self-standing CeO<sub>2</sub>(111) film of 5 cationic layers derived from the bulk Fm-3m fluorite structure, replacement of 3 O by 2 N at an areal density of 1 per 51 Å² on each face by r2SCAN+rVV10 (remark: not checked against measurements) → mean cation–N bond length for 4-coordinate N at the surface 2.23 Å, mean Bader charge of 4-coordinate nitrogen at the surface -1.34 e, mean cation–O bond length for 3-coordinate O at the surface 2.32 Å, mean Bader charge of 3-coordinate oxygen at the surface -1.21 e, mean cation–O bond length for 4-coordinate O at the surface 2.39 Å, mean Bader charge of 4-coordinate oxygen at the surface -1.23 e
H adatom on Nb(110) by GGA-PBEsol (remark: the same calculation in r2SCAN+rVV10 missed its lab check on barriers) → E<sub>d</sub> (hopping, easiest direction) 0.291 eV
the reaction SiHOC(CH3)(CHC(CH3)(O))* → acac* + SiH* on Sc/Si-terminated ScSi(010) (axes c < a < b), acac: acetylacetonate by RPBE//rev-vdW-DF2 → activation energy from the adsorbed reactant 0.30 eV
amorphous In-Ga-Zn oxide (In:Ga:Zn = 10:1:1), O atom (bonded to 3 In; 3.51 Å from the defect) at an O vacancy holding two H (charge 0; as two H on metals; the missing O was bonded to 2 In and 1 Ga; nearest metals In at 1.8 Å, In at 2.1 Å, Ga at 2.9 Å, In at 3.2 Å and In at 3.5 Å) by HSE06 on r2SCAN geometries (remark: such values missed their lab check; a learned potential made the glass) → ¹⁷O NMR quadrupolar coupling parameter C_Q 5.14 MHz
the reaction Ru(MeCp)2* → Ru(cyclo[C(CH2)CHCHCHCH])(MeCp)* + H* on Ru(0001) precovered with 7.5 O per nm², 1.59 nm² cell by RPBE//rev-vdW-DF2 (remark: the barrier may be too high, as the path starts above the reactants' lowest state; any barrier to entering the layer is left out) → E<sub>TS</sub> relative to the gas-phase reactant 1.64 eV
amorphous Al2O3 with 7.2 OH per nm², C atom (bonded to 2 H, C and Si) of intact adsorbed (3-aminopropyl)triethoxysilane, coverage 0.45 per nm² by r2SCAN on r2SCAN+rVV10 geometries (remark: one small patch, and a learned potential made the glass; the surface is metastable, as it has a lower form) → Bader charge on C in the ground state -0.73 e, atoms-in-molecules (AIM) charge on C with the core vacancy present and its charge counted -1.39 e, extra electrons in the adsorbate's Bader volumes with the core hole relative to the ground state (overestimate of charge transfer) 0.08
B-Nb<sub>2</sub>O<sub>5</sub>, W in an interstitial position, at the chemical-potential limit giving the lowest formation energy, Δμ(W) = -0.05 eV (elemental reference) by r2SCAN with HSE06 band edges (remark: a lower state may be missing; the guest may have taken a host atom's site; not checked against measurements) → defect formation energy ΔH<sub>D</sub>,q (q = +4, E<sub>F</sub> = E<sub>V</sub>) -11.98 eV
elementary step Al(CH<sub>3</sub>)<sub>3</sub>Br* → Al(CH<sub>3</sub>)<sub>2</sub>Br* + CH<sub>3</sub>* on the Al-terminated D0₂₃-ZrAl<sub>3</sub>(110) slab by harmonic transition-state theory on optB88-vdW//rev-vdW-DF2 (remark: the same calculation in rev-vdW-DF2 missed its lab check on barriers; further bonds break past the saddle) → decadic logarithm of the forward rate coefficient in s⁻¹ at 200 °C 8.5, decadic logarithm of the forward rate coefficient in s⁻¹ at 300 °C 9.1, decadic logarithm of the forward rate coefficient in s⁻¹ at 400 °C 9.6, log10 of the backward rate constant in site⁻¹ s⁻¹ at 300 °C and unit coverages 5.6
amorphous GaZnO_x (Ga/Zn = 1/5), O atom (bonded to 1 Ga and 2 Zn; 2.91 Å from the defect) at an O vacancy holding one H (charge +1; as H on metal; the missing O was bonded to 1 Ga and 2 Zn; nearest metals Ga at 1.8 Å, Zn at 1.9 Å, Zn at 2.4 Å, Zn at 3.3 Å and Zn at 3.6 Å) by r²SCAN (remark: not checked against measurements; a learned potential made the glass; without the cell's charged background, about 0.2 eV higher per unit of positive charge; with the core hole its sign may differ) → initial-state contribution to the O 1s binding energy shift from the average over O atoms in the defect-free film 0.15 eV, O 1s binding energy shift without final-state effects, relative to the same atom in the absence of the defect 0.29 eV
c-BN, Mn interstitial migration, path: the lowest for long-range travel, charge +2 by HSE (remark: a change of spin could lower the barrier; a rival form or path lies close; not checked against measurements) → migration volume (positive if pressure raises the barrier) 1.3 Å3, strain derivative of the migration barrier for biaxial strain in the (001) plane (tensile positive), minimum over orientations -79 meV/%, rate of change of the diffusion barrier with equibiaxial tensile strain in the (001) plane, highest value over orientations 1 meV/%, min. dE_m/dε over orientations (uniaxial stress ∥ [110], tensile ε > 0) -170 meV/%, largest (most positive) strain coefficient of the migration energy among orientations, under uniaxial tension along [110] 171 meV/%
A-La<sub>2</sub>O<sub>3</sub>, B interstitial migration, path: the lowest for long-range travel within one plane, charge -1 by r²SCAN (remark: a change of spin could lower the barrier; a rival form or path lies close; the supercell may bias an open shell's anisotropy; not checked against measurements) → ΔP<sub>min</sub>, lowest principal value of the transition-state elastic dipole tensor less the orientational average of the ground-state one (P > 0 for expansion) -13.0 eV, middle principal value of the elastic dipole difference between the transition state and the orientational average of the ground state, positive for expansion -8.5 eV, highest principal value of the activation elastic dipole tensor (saddle point minus orientation-averaged ground state, positive for expansion) -3.5 eV
GaSb [F-43m], oxygen on the antimony sublattice at the Ga-core 90° Shockley partial dislocation, Burgers vector 1/6⟨112⟩, line along ⟨110⟩, glide plane (111), core structure: glide set, with the double-period reconstruction, one defect per 17.3 Å of line by r²SCAN (remark: not checked against measurements; includes the potential of a charged line, which depends on the cell) → charge transition level ε(+1/-1) at the dislocation core, relative to the bulk VBM 0.21 eV
gaseous Hf(C8H13O3)2(OiPr)2 (C8H13O3 has SMILES CC([O-])=CC(=O)OC(C)(C)C), from the crystal with space group C2/c, 2 formula units per primitive cell by rev-vdW-DF2 → lowest harmonic frequency ω<sub>min</sub> 14 cm^-1
amorphous InZnO_x (In/Zn = 1/2), O atom (of a hydroxyl; neighbours Zn at 2.05 Å (which has 4 O), Zn at 2.12 Å (4 O), In at 2.25 Å (6 O); H at 0.971 Å; 0.97 Å from the defect) at interstitial H (charge +1; as a hydroxyl; nearest metals Zn at 2.4 Å, Zn at 2.5 Å, In at 2.7 Å, In at 2.7 Å and Zn at 3.0 Å) by HSE06 on r2SCAN geometries (remark: such values missed their lab check; a learned potential made the glass) → ¹⁷O NMR quadrupolar coupling parameter C_Q -5.77 MHz, quadrupolar asymmetry parameter η<sub>Q</sub> 0.22
amorphous InGaO_x (In/Ga = 1/2), O atom (bonded to 3 In at 2.05 to 2.09 Å), defect-free, melt-quenched sample 8 by r²SCAN (remark: such values missed their lab check; a learned potential made the glass) → ¹⁷O NMR quadrupolar coupling parameter C_Q 5.31 MHz, quadrupolar asymmetry parameter η<sub>Q</sub> 0.73
H-saturated diamond(111) surface with each top C bearing one H, etch step (*C)3CH + O(g) → (*C)3C• + OH(g) (O• taking H), simulation cell with a 0.88 nm² cross-section parallel to the surface by RPBE//r2SCAN+rVV10 (remark: r2SCAN+rVV10 missed its lab check on barriers; a spin crossing wasn't calculated; no saddle was found; other bonds change too; semilocal DFT tends to lower or remove radicals' barriers; the barrier from the intact adsorbed state is unknown) → effective activation energy E<sub>a</sub>,eff (largest uphill climb from any state to a later one, desorption included) 3.69 eV
zinc-blende InP [F-43m], substitutional Ga impurity at the P site, ground-state configuration in each charge state by r²SCAN (remark: the spin is unsure) → V<sub>rel</sub> (q = 0) 8.7 Å3, lowest (most negative or least positive) strain derivative of the formation energy among defect orientations, (001) biaxial tension, q = 0 -62 meV/%, (dE_f/dε_∥)_max over orientations, (001) biaxial strain, tension positive, q = 0 -20 meV/%, rate of change of the formation energy with uniaxial-stress tensile strain along [110], q = 0, lowest value over orientations -31 meV/%, strain sensitivity of the defect formation energy under [110] uniaxial tensile stress, signed maximum over orientations (q = 0) -10 meV/%
a Si dangling bond (backed by two Si and one O) with added S near the interface of SiO2 on Si0.75Ge0.25(001) strained to Si, 0.8 Å into the Si0.75Ge0.25 from interface 2 by r²SCAN (remark: one site in one model; a metastable level in HSE06; a lower structure may be missing; the passivant also bonds to other atoms; the same calculation in HSE06 missed its lab check) → thermodynamic charge transition level ε(+1/0) referenced to the Si<sub>0.75</sub>Ge<sub>0.25</sub> valence band maximum 0.19 eV, thermodynamic charge transition level ε(0/-1) referenced to the Si<sub>0.75</sub>Ge<sub>0.25</sub> valence band maximum 0.16 eV
amorphous SiO<sub>2</sub> on an amorphous InGaZnO<sub>4</sub> substrate, O atom (bonded to 2 Si at 1.79 to 1.91 Å and 1 In at 2.19 Å; 2.4 Å from the defect's centre; 0.4 Å into the amorphous SiO2 from the interface) at interstitial O (charge -2; 1.6 Å into the amorphous SiO2 from the interface) in a stack by HSE (remark: one small model of the interface; includes a wider rearrangement of the stack; atoms move off their sites) → ground-state intrinsic atomic orbital (IAO) charge on the oxygen atom -0.93 e
gas-phase reaction Pb(NMe2)4 → Pb(NMe2)3 + NMe2 by CCSD(T)//PBE0-D3(BJ) (remark: not checked against measurements; the program warned about an electronic state) → bond dissociation enthalpy (BDE) at 298 K 107.1 kJ/mol
reactant complex of the gas-phase abstraction Ru(chd)(CO)3 + F → Ru(cyclo[CH2CHCHCHCHCH])(CO)3 + HF, doublet; chd: 1,3-cyclohexadiene by PBE0-D3(BJ)//ωB97X-D3(BJ) (remark: not checked against measurements) → enthalpy at 298 K with respect to the infinitely separated reactants -211.4 kJ/mol
zinc-blende ZnS [F-43m], Ru in an interstitial position by DD-RSH-CAM (remark: a lower state may be missing; this method missed its lab check) → most positive thermodynamically stable charge state 2 e, lowest value of q among the stable charge states 0.00 e
OH-covered amorphous SiO<sub>2</sub> (4.1 nm⁻²), etch step (*O)SiF3 + HF(g) + NH3(g) → *OH + NH3(g) + SiF4(g) (HF breaking the last Si-O back bond, with NH3 as the proton's relay; once the site has reacted with 2 HF), Si site, starting bonds (Å): F 1.57, F 1.57, F 1.57, O 1.59, cell 1.45 nm² by RPBE//r2SCAN+rVV10 (remark: not checked against measurements; one patch of a glass that a learned potential made; one site of one small amorphous model; the surface is metastable, as it has a lower form) → energy to desorb both gaseous products -0.06 eV
the reaction Si2H6* + Cl* → SiH3SiH2* + HCl* on Rh(211) precovered with 5.6 Cl per nm², 1.07 nm² cell by rev-vdW-DF2 (remark: not checked against measurements; an adsorbed state may be short-lived; only a state on top of the layer, and a chemisorbed one may have been missed; it may split as it lands; a bond is so stretched that an adsorbate may be little more than its pieces) → Δ<sub>r</sub>E for separately adsorbed species -1.51 eV
slab model of the monoclinic Hf<sub>0.5</sub>Zr<sub>0.5</sub>O<sub>2</sub> (-111) surface (P21/c, free-standing, 6 cation layers), alternate hafnium and zirconium planes, bare faces, 2 indium in place of hafnium and 1 oxygen vacancy per 44 Å² cell, dopants in the second cation layer by PBEsol on r2SCAN+rVV10 geometries (remark: not checked against measurements; includes a move of the O vacancy to the surface) → doping energy per In atom, bixbyite In<sub>2</sub>O<sub>3</sub> source and m-HfO<sub>2</sub> sink 0.729 eV per In, E<sub>vac</sub> offset change vs. undoped film (dopant-side face − far face) -0.69 eV
a 4-atom In cluster on bare RuAl(110), unreacted with the surface by RPBE (remark: the same calculation in r2SCAN+rVV10 missed its lab check; a larger cell may hold a lower, longer shape) → flat-lying to heaped or upright conversion energy 0.65 eV
ordered AlSb<sub>0.125</sub>As<sub>0.875</sub> [F-43m], substitutional Li impurity at the Al site, ordered alloy, 16e site, CN = 4 (As), mean bond 2.48 Å, μ<sub>i</sub> set to the pure elemental phases by HSE (remark: not checked against measurements) → formation energy with the Fermi level at midgap 1.39 eV, favoured charge state with the Fermi energy at the middle of the band gap -2 e, defect formation energy ΔH<sub>D</sub>,q (q = -1, E<sub>F</sub> = E<sub>V</sub>) 2.63 eV, defect formation energy ΔH<sub>D</sub>,q (q = -2, E<sub>F</sub> = E<sub>V</sub>) 3.05 eV
interstitial aluminum at the (11-21) twin boundary in TaN (WC structure type), Γ = 1/0.66 atoms/nm² by GGA-PBEsol (remark: not checked against measurements) → Rice-Wang change in cleavage work per impurity atom (negative when embrittling), impurity left in place on cleavage -2.77 eV
low-density amorphous InGaZnO<sub>4</sub> (5.53 g/cm³), Ga atom (bonded to 4 O; 3.54 Å from the defect) at an O vacancy with one H 2.6 Å away (charge -1; as H on metal; the missing O was bonded to 2 In and 1 Zn; the metals nearest to the vacant site are In at 1.5 Å, In at 1.9 Å, Zn at 3.3 Å, Zn at 3.4 Å and Zn at 3.5 Å) by LAK on r2SCAN geometries (remark: such values missed their lab check; a learned potential made the glass; the structure isn't a minimum in HSE06; metals trap two of the electrons, and in HSE06 such forms are almost never as stable as charge +1) → ⁷¹Ga quadrupolar coupling constant C_Q 13.7 MHz
anatase-type TiO<sub>2</sub> with Ti-site co-doping by 2 La and 1 W per 8 formula units, most stable of the configurations tested, unstressed, P1 space group, axes in the ideal anatase setting with a ≤ b by GGA-PBEsol (remark: the same calculation in r2SCAN+rVV10 missed its lab check; the anatase cell is probably only metastable; the anatase cell is partly reconstructed) → wavenumber of the soft transverse optical phonon polarised along a 484 cm^-1, soft-mode wavenumber along b 170 cm^-1, frequency of the soft mode polarized along c 122 cm^-1
Ta2Si [I4/mcm], free-standing 0.72 nm thick (100) film, 7 atomic layers, both faces Si-terminated by PBEsol on rescaled r2SCAN geometries → density of states at the Fermi level 0.686 states/(eV atom)
gaseous RuMe(CO)2, name: dicarbonyl(methyl)ruthenium by G0W0@ωB97X-D3(BJ)//ωB97X-D3(BJ) (remark: not checked against measurements) → vertical ionization energy from occupied level 7 (counted from the HOMO, degenerate levels as one) 9.8 eV, vertical ionization energy from occupied level 8 (counted from the HOMO, degenerate levels as one) 13.5 eV, vertical ionization energy from occupied level 9 (counted from the HOMO, degenerate levels as one) 15.5 eV, vertical ionization energy from occupied level 10 (counted from the HOMO, degenerate levels as one) 16.0 eV, vertical ionization energy from occupied level 11 (counted from the HOMO, degenerate levels as one) 18.8 eV, vertical ionization energy from occupied level 12 (counted from the HOMO, degenerate levels as one) 21.3 eV